| formula | symmetry | method | surface formation energy [J/m^2] |
|---|---|---|---|
| (101̄1) Mo₃N₂ surface | R3̄m, No. 166 | DFT (r2SCAN) | 2.6 |